Simulation summary

Compound & Symmetry & Case & Theory & Lowest zone-centre optic mode frequency (negative when imaginary) [cm⁻¹] \\
\hline
trigonal tellurium & P3$_{2}$21 & +1.6% uniaxial strain along [11-20], other dimensions held & PBE+D3(BJ) & 80.16 \\
BaMg2Bi2 & P-3m1 & +3% biaxial strain in the (0001) plane & DFT-PBE & 47.11 \\